ωB97X-D3(BJ) predicts that gaseous Hf(NHMe)(NMe2)3⁺ (doublet, cation of: tris(dimethylamido)(methylamido)hafnium) has an algebraically smallest sum of Hirshfeld atomic spin populations over one NMe2 ligand of 0.01 and a maximum Hirshfeld spin population on a single dimethylamido ligand of 0.92.